| crystal | space group | system | functional | remark | result |
|---|---|---|---|---|---|
| Sr₂RhCuO₆ | - | (100)-oriented slab, about 10 Å thick, with S for the outermost O | PBEsol | - | average DOS within approximately ±0.2 eV of the Fermi level 0.567 states/eV per atom; degree of spin polarisation around EF -35.18 %; maximum local spin moment 0.813 μB |
| Pt₄ZnAl₃ | I4/mmm | (100) face, 8.0 Å film | r2SCAN | doubtful | average DOS within approximately ±0.2 eV of the Fermi level 0.252 states/eV per atom |
| YCoAl₂ | - | (001)-oriented slab, about 14 Å thick, with Ge for the outermost Al | LDA | - | average DOS within approximately ±0.2 eV of the Fermi level 0.711 states/eV per atom |
| TiMnAl2 | P4/mmm | - | PBEsol | - | average DOS within approximately ±0.2 eV of the Fermi level 0.702 states/eV per atom; ⟨vF⟩ 3.000 10⁵ m/s; degree of spin polarisation around EF -19.99 %; Hill shear modulus 81.84 GPa; aggregate Young's modulus Y (VRH) 203.0 GPa; single-crystal elastic constant C11 247.4 GPa |